Calculated properties

Calculations on ordered Ba0.5Sr0.5TiO3 [No. 38] (+1.5% biaxial strain parallel to (001)) with PBE yield a lattice constant a of 4.015 Å, a lattice constant b of 8.034 Å, a lattice constant c of 8.063 Å, a density of 5.321 g/cm³, a mean distance to the nearest neighbour of 2.097 Å and a shortest distance from Ba to its first shell of neighbours of 2.802 Å.

Calculations on AgGaSSe [No. 156] with r²SCAN+rVV10 (remark: doubtful: it includes the strain energy of another functional's geometry) yield a formation energy of -0.17 eV/atom.